formula, space group, functional, result
BaPt3As, Cmcm, r²SCAN, Fermi-level DOS including spin-orbit effects 0.47 per eV per atom
Ca2ZrPt3Ge4, P-4m2, r²SCAN, Fermi-level DOS including spin-orbit effects 0.37 per eV per atom
Ca6In5Sn intermetallic, Cmmm, r²SCAN, Fermi-level DOS including spin-orbit effects 0.44 per eV per atom
strontium platinum germanide (Sr3PtGe3), C2/m, r²SCAN, Fermi-level DOS including spin-orbit effects 0.34 per eV per atom
Ti2PtAl intermetallic, F-43m, r²SCAN, Fermi-level DOS including spin-orbit effects 0.13 per eV per atom; spin-orbit-corrected cohesive energy E_coh 5.31 eV atom⁻¹
ScPtCu intermetallic, Cmcm, r²SCAN, Fermi-level DOS including spin-orbit effects 0.42 per eV per atom; spin-orbit-corrected cohesive energy E_coh 5.15 eV atom⁻¹
V4IrGaC2, P-6m2, r²SCAN, Fermi-level DOS including spin-orbit effects 0.50 per eV per atom
TiRuIrPt intermetallic, Pmmm, r²SCAN, Fermi-level DOS including spin-orbit effects 0.79 per eV per atom; spin-orbit-corrected cohesive energy E_coh 6.26 eV atom⁻¹
thallium copper gold chloride (Tl3CuAu2Cl9), P-3m1, r²SCAN+rVV10, Fermi-level DOS including spin-orbit effects 0.17 per eV per atom
YPtGa6, P4/mmm, r²SCAN, Fermi-level DOS including spin-orbit effects 0.26 per eV per atom
sodium thallium iridium oxide (NaTl2IrO6), R3, r²SCAN, Fermi-level DOS including spin-orbit effects 0.13 per eV per atom
Co2Rh4Ir3 intermetallic, C2/m, r²SCAN, Fermi-level DOS including spin-orbit effects 1.02 per eV per atom; spin-orbit-corrected cohesive energy E_coh 5.48 eV atom⁻¹
scandium hafnium niobium nitride (Sc2Hf3NbN6), C2/m, r²SCAN, Fermi-level DOS including spin-orbit effects 0.24 per eV per atom; spin-orbit-corrected cohesive energy E_coh 7.03 eV atom⁻¹
La4Pd3Sb8, P-4m2, r²SCAN+rVV10, Fermi-level DOS including spin-orbit effects 0.64 per eV per atom
Ni5SnP, P4/mmm, r²SCAN, Fermi-level DOS including spin-orbit effects 0.61 per eV per atom
La2ScAg3Sn4 intermetallic, P-4m2, r²SCAN, Fermi-level DOS including spin-orbit effects 0.23 per eV per atom
CoPd5Pt6 intermetallic, Immm, r²SCAN, Fermi-level DOS including spin-orbit effects 1.22 per eV per atom
Ni2ZrSn intermetallic, Fm-3m, r²SCAN, Fermi-level DOS including spin-orbit effects 0.51 per eV per atom
EuMnTeO6, P312, r²SCAN+U, Fermi-level DOS including spin-orbit effects 0.34 per eV per atom
HfTiAg intermetallic, P4/nmm, r²SCAN, Fermi-level DOS including spin-orbit effects 0.53 per eV per atom
Gd2YMg3RhIr2, Amm2, r²SCAN, Fermi-level DOS including spin-orbit effects 0.48 per eV per atom
yttrium nickel iridium silicide (Y2NiIr3Si4), P-4m2, r²SCAN, Fermi-level DOS including spin-orbit effects 0.49 per eV per atom; spin-orbit-corrected cohesive energy E_coh 6.08 eV atom⁻¹
RbTa2Se4, C2/m, r²SCAN+rVV10, Fermi-level DOS including spin-orbit effects 0.26 per eV per atom
strontium platinum gallium germanide (Sr2Pt3GaGe4), P-4m2, r²SCAN, Fermi-level DOS including spin-orbit effects 0.38 per eV per atom
barium indium hafnium oxide (Ba3InHf2O9), P-3m1, r²SCAN, Fermi-level DOS including spin-orbit effects 0.52 per eV per atom
MgPdAuIn intermetallic, F-43m, r²SCAN, Fermi-level DOS including spin-orbit effects 0.28 per eV per atom
Y3Ag2Au intermetallic, P4/mmm, r²SCAN, Fermi-level DOS including spin-orbit effects 0.53 per eV per atom
lanthanum iron antimonide (La2Fe4Sb5), Cm, r²SCAN, Fermi-level DOS including spin-orbit effects 0.46 per eV per atom
ordered AmSe1.75S0.25, P1, r²SCAN, Fermi-level DOS including spin-orbit effects 1.13 per eV per atom
strontium ytterbium manganese oxide (Sr3YbMn2O8), Amm2, r²SCAN+U, Fermi-level DOS including spin-orbit effects 0.33 per eV per atom
TiWAl6, P4/mmm, r²SCAN, Fermi-level DOS including spin-orbit effects 0.24 per eV per atom; spin-orbit-corrected cohesive energy E_coh 4.53 eV atom⁻¹
A15 V3Sb, -, r²SCAN, Fermi-level DOS including spin-orbit effects 0.42 per eV per atom